Compound  Symmetry  Case  Method  Remark  Result
monoclinic ZrO2  P21/c  Os(Zr) defect, charge +3, spin 1/2, about C1 symmetry, nucleus: O with 1 Os at 2.11 Å, 3 Zr at 2.22 to 2.35 Å and 2 O at 2.34 to 2.39 Å, 2.11 Å from the atom with the most spin  r2SCAN on HSE06 geometries  -  quadrupolar coupling constant χ of oxygen-17 -6.08 MHz; atomic spin population (Voronoi partitioning) 0.002 electrons
[Ce(C2HO4)(H2O)7]²⁺(aq) ⇌ [Ce(C2O4)(H2O)7]⁺(aq) + H⁺(aq)  -  ligand, in any protonation state: oxalate  PBE0-D3(BJ)/SMD//B3LYP-D4 with no outer waters and a literature proton hydration energy  the same calculation in ωB97M-V/SMD missed its lab check; the method's mean absolute error on like measurements is 4.1 log units  pKa (25 °C) 0.2
Ru-site K in amorphous Ru50Ti50  -  site average  PBEsol on r2SCAN geometries  not checked against measurements; a learned potential made the glass  formation energy of the substitutional atom, bulk K and Ru references 4.81 eV
N_O with added H near the a-Al2O3/a-InGaZn4O7 interface  -  depth in a-InGaZn4O7 = 6.4 Å, relative to interface 1  TASK  one site in one model; one charge is only metastable; the glass itself may hold the carrier; includes a wider rearrangement of the stack; the same calculation in HSE06 missed its lab check  (+5/+4) charge transition level above the a-InGaZn4O7 VBM -0.32 eV
Sc/P co-substituted HfO2 (monoclinic, P21/c) with cation fractions of 6.25% and 6.25%, respectively  -  zero stress, one Hf28Sc2P2O64 special quasirandom structure (SQS)  HSE06 on r2SCAN+rVV10 geometries  not checked against measurements  calculated bandgap energy (counting any defect levels) 5.56 eV
adsorbed Ag monomer on two Ag monolayers grown pseudomorphically on Ru(0001)  -  -  r2SCAN+rVV10  not checked against measurements; the adatom is metastable, as it's lower once it enters or rearranges the surface; it may sink or react before it hops; the added element's arrangement is assumed  lowest hopping diffusion barrier 0.039 eV
cubic TiC (titanium carbide)  Fm-3m  F(i) defect, lowest-energy site, F kicks out C and occupies its site, F coordinated by 6 Ti and 1 C, host C displaced off-lattice, F referenced to HF with H2 as by-product  r²SCAN  not checked against measurements  dissolution energy neglecting zero-point vibrations 1.92 eV; zero-point-corrected energy of solution ΔE_sol 1.86 eV
bare Mo(110)  -  C atom (bonded to 3 H and C; one of 8 alike) of intact adsorbed Hf(OiPr)4, coverage 0.65 per nm²  RPBE ΔSCF on r2SCAN+rVV10 geometries  not checked against measurements  core-level C 1s binding-energy shift (relative to C bonded to 3 H and C in gaseous Hf(OiPr)4, after adding the adsorbate-free surface's work function) -0.79 eV
atomic N adsorbed on fluorinated hexagonal La2O3(0001), with 15.0 F per nm²  -  adsorbate loading of 0.83 per nm²  r2SCAN+rVV10  one of several forms of this termination; the surface is metastable, as it has a lower form; a bond of the surface opens  shortest interfacial N-La bond, adsorbate N to substrate La 2.50 Å; shortest interfacial N-O bond, adsorbate N to substrate O 1.33 Å
rutile SnO2  P42/mnm  Pd on Sn's site, charge +1, spin 1/2, about C2v symmetry, nucleus: O with 1 Pd at 1.95 Å and 2 Sn at 2.10 Å, 3.9 Å from the atom with the most spin  HSE  -  ¹⁷O hyperfine coupling (Axx + Ayy + Azz)/3 -0.41 MHz; ¹⁷O dipolar hyperfine coupling T (A∥ = a_iso + 2T) -9.21 MHz; atomic spin population (Voronoi partitioning) 0.036 electrons; spin-up minus spin-down p occupation in the atom's PAW sphere 0.030 electrons
B diffusing inward at the Al-terminated γ-TiAl(110) surface  -  indices of the four-atom cell, 1.5 B atoms/nm², from its most stable site up to 2.15 Å deep to that 2.15 to 5 Å deep  r2SCAN+rVV10 on rescaled rev-vdW-DF2 geometries  not checked against measurements; the slab may have a lower magnetic state; a whole plane shifted sideways, so it may depend on the slab's size  zero-point-exclusive overall barrier height 2.38 eV
α-cristobalite SiO2(101) with 4.9 single silanols per nm²  -  band of the Si-O stretch of OH bonded to Si and Y (one mode per cell) at the reacting site before the step Y-O-H* + HfCl4 → Y-O-HfCl3* + HCl (earlier: YCp3 binds at O-H and loses Cp as CpH, then H2O replaces the grafted group's Cp with OH, releasing CpH (twice)), 1.6 nm² cell  GGA-PBEsol  not checked against measurements; one OH had gained or lost an atom beforehand, which the equation doesn't show  integrated IR absorption intensity per cell, polarised along the surface normal 48 km/mol
Ta-site Hf in amorphous Ta50N32O18  -  site average  RPBE on r2SCAN geometries  not checked against measurements; a learned potential made the glass  formation energy of the substitutional atom, bulk Hf and Ta references -0.61 eV
the gas-phase abstraction Pt(CH3)2(cod) + Br → Pt(CH2)(CH3)(cod) + HBr  -  cod: 1,5-cyclooctadiene  ωB97X-D3(BJ)  -  ΔSr(T = 298 K, P = 1 bar) 31.1 J/(mol K); ZPE contribution to the enthalpy of reaction -18.3 kJ/mol
layered hexagonal (held flat) AlN with Ca on 16.7% of the cation sites and Ti on 16.7% of the cation sites  -  clamped to the wurtzite phase's (0001) plane at -3% biaxial strain, one quasi-random Al32Ca8Ti8N48 cell  HSE06 on r2SCAN+rVV10 geometries  not checked against measurements  total energy difference with respect to the wurtzite-phase film 540.7 meV per formula unit
dissociation of adsorbed NH3 into NH2* and H* on the Ru/Si-terminated (110) surface of CsCl-type RuSi at an extra Si precoverage of 10.3 nm⁻²  -  cell cross-section 0.97 nm^2  RPBE//rev-vdW-DF2  -  transition-state energy relative to the adsorbed reactant 0.30 eV; reverse activation barrier from the separately adsorbed products 0.73 eV; transition-state energy relative to the gas-phase reactant 0.10 eV; change in transition-state energy from the clean surface, with both energies relative to the gas -0.86 eV
interstitial H near the amorphous SiO2/β-Ga2O3(-201) interface  -  5.2 Å into the β-Ga2O3 from interface 2, bonded to 1 O at charge +1, bonded to 2 Ga at charge -1  HSE  one site in one model; a metastable level; the H stays a proton, with its electrons on the stack's own atoms; this method missed its lab check; includes rebonding  vertical level above valence band of β-Ga2O3 (charge -1 to 0) 0.98 eV; relaxation energy after the vertical transition from charge -1 to 0 2.23 eV; 1D configuration coordinate offset ΔQ, charge states 0/-1 3.6 amu^½ Å
gas-phase ion-pair formation e⁻ + SiF2(OSiMe3) → SiF2⁻ + OSiMe3⁺ (rearranged) + e⁻  -  -  CCSD(T)//ωB97X-D3(BJ)  not checked against measurements  thermochemical threshold Eth(0 K) 9.52 eV
polar orthorhombic (Pca21) HfO2 with Ti on 6.25% of the cation sites  -  (001) film at 0% biaxial strain, one quasi-random Hf30Ti2O64 cell, uniform polarization reversal with the polar and spacer layers swapping roles  r²SCAN  the same calculation in r2SCAN+rVV10 missed its lab check; real films switch at far lower fields  Ec,int from the path's maximum slope, forward direction 25.0 MV/cm; homogeneous-switching coercive field from the path's steepest slope, backward 22.5 MV/cm
gas-phase protolysis RuCp2 + PH3 → Ru(PH2)Cp + CpH  -  -  transition-state theory with Eckart tunneling on ωB97M-V//ωB97X-D3(BJ)  this method missed its lab check on rates; another path may be far faster  log10 of the bimolecular rate constant in cm³/(molecule·s) at 100 °C (high-pressure limit) -42.6; log10 of the bimolecular rate constant in cm³/(molecule·s) at 200 °C (high-pressure limit) -36.1; log10 of the bimolecular rate constant in cm³/(molecule·s) at 300 °C (high-pressure limit) -32.0; log10 of the bimolecular rate constant in cm³/(molecule·s) at 400 °C (high-pressure limit) -29.0
Zr(CH3)2Cp2 adsorbed on Si-terminated ZrSi2(021) (axes c < a < b)  -  -  r2SCAN+rVV10//rev-vdW-DF2  the same calculation in rev-vdW-DF2 missed its lab check  ΔE_ads (negative for stable adsorption) -1.41 eV; E_form (ref. Zr(s), CH4(g), H2(g)) 10.72 eV
amorphous indium gallium zinc oxide with an atomic ratio of In:Ga:Zn = 2:1:3  -  In atom (bonded to 6 O at 2.07 to 2.34 Å), defect-free, melt-quenched sample 7  r²SCAN  such values missed their lab check, which had only other elements; a learned potential made the glass; the sign means little, as η is near 1  ¹¹⁵In C_Q 208 MHz; ηQ 0.97
amorphous In-Zn oxide (In:Zn = 1:5)  -  Zn atom (bonded to 4 O; 2.50 Å from the defect) at interstitial H (charge -1; as a hydroxyl; nearest metals Zn at 2.5 Å, Zn at 2.6 Å, Zn at 2.6 Å, Zn at 2.7 Å and In at 2.7 Å)  r²SCAN  not checked against measurements; a learned potential made the glass; it may ionize in a larger cell; metals trap two of the electrons, and in HSE06 such forms are almost never as stable as charge +1; includes a lasting rearrangement of the glass; without the cell's charged background, about 0.2 eV higher per unit of positive charge; with the core hole its sign may differ  initial-state Zn 1s core-level shift (CLS) from the mean Zn binding energy in the defect-free film 0.17 eV; initial-state Zn 1s core-level shift (CLS) from the same atom's binding energy in the pristine structure 0.34 eV
cubic NiSi2 (nickel silicide)  Fm-3m  Co randomly substituted for Ni, defect-to-lattice-site ratio 12.1:100, corresponding to 36% of the nickel positions  r2SCAN on PBEsol geometries  -  density of states at the Fermi level 0.12 states/(eV atom)
rutile TiO2 with 2 Y for Ti and 1 O vacancy in 8 formula units  -  lowest arrangement found, (101) film clamped to the lattice of RuO2, space group P1  GGA-PBEsol  not checked against measurements; the rutile cell is partly reconstructed; the film keeps a shear from its dopants' order  in-plane strain ε∥ applied via the basal lattice parameter (> 0 for tension) -5.93 %; in-plane misfit strain from the c lattice constant (tensile positive) -0.85 %
amorphous gallium-zinc oxide (1:5 Ga:Zn)  -  Zn atom (bonded to 4 O; 3.83 Å from the defect) at an O vacancy with one H 2.3 Å away (charge -1; as H on metal; the missing O was bonded to 1 Ga and 3 Zn; the metals nearest to the vacant site are Zn at 1.3 Å, Ga at 1.5 Å, Zn at 2.0 Å, Zn at 2.4 Å and Zn at 3.5 Å)  LAK on r2SCAN geometries  such values missed their lab check; a learned potential made the glass; metals trap two of the electrons, and in HSE06 such forms are almost never as stable as charge +1  nuclear quadrupole coupling constant C_Q of ⁶⁷Zn 26.7 MHz
Zr in place of one W atom 4.4 Å below the W(110) surface  -  -  BEEF-vdW on rescaled rev-vdW-DF2 geometries  the same calculation in rev-vdW-DF2 missed its lab check on pure metals  Zr_W defect formation energy with chemical potentials from solid Zr and solid W -0.01 eV
Ru monomer on Ta(110) with a quarter of the first-layer atoms replaced by Mn  -  -  GGA-PBEsol  the same calculation in r2SCAN+rVV10 missed its lab check on metal adatoms; the clean slab's structure differs between functionals; the added element's arrangement is assumed  E_ads (vs. isolated atom, negative = bound) -7.802 eV
the reaction Ir(cod)(Cp)* → Ir(cyclo[CCHCHCHCH])(cod)* + H* on Ir(211) precovered with 5.5 H per nm²  -  1.82 nm² cell, cod: 1,5-cyclooctadiene  rev-vdW-DF2  the barrier may be far too high, as the path may not begin at the reactant's lowest pose  breaking C-H bond distance at the TS 1.36 Å; TS imaginary mode frequency with a frozen slab (absolute value) 192 cm^-1; net Bader charge of the adsorbate at the transition state 0.04 e; zero-point energy correction to the forward activation energy -0.26 eV
α-Ga2O3 (R-3c) with a 6.25% Sn fraction on the Ga sublattice (2.6×10²¹ cm⁻³)  -  neutral dopants in a periodic supercell, undoped r2SCAN lattice parameters, without SOC  LAK on r2SCAN geometries  the same calculation in HSE06 missed its lab check  optical effective mass of the undoped host in the rigid-band approximation at the same electron concentration 0.533 m0; unscreened plasma energy Ep for an equal density of conduction electrons in the frozen band structure of the undoped crystal 2.59 eV
dissociation of adsorbed SiH2Cl2 into adsorbed SiHCl2 and H on PF3-precovered Ni/Si-terminated NiSi(111) (2.6 PF3/nm²)  -  cell cross-section 1.16 nm^2  rev-vdW-DF2  the barrier may be too high, as the path starts above the reactants' lowest state; the layer rearranges into a higher form than its reference, and a lower one may exist  breaking Si-H bond distance at the TS 1.60 Å; TS imaginary mode frequency with a frozen slab (absolute value) 129 cm^-1; net Bader charge of the adsorbate at the transition state 0.02 e; zero-point energy correction to the forward activation energy -0.03 eV
zero-bias junction of w-Al0.67Sc0.33N(0001) with Ti-terminated TiN(111) on both sides  -  8 cation planes thick, ordered alloy with zigzag chains of the rarer cation, rock-salt TiN strained to fit the film, single domain, with Mg in place of all the outermost cations at its top interface, at the bottom electrode  LDA on r2SCAN+rVV10 geometries  the same calculation in r2SCAN+rVV10 missed its lab check; the electrode is strained by up to 5.6%; an interface reacted; includes any change in the interface's bonding  electron barrier with polarization pointing away from the electrode minus that with it pointing toward the electrode -1.04 eV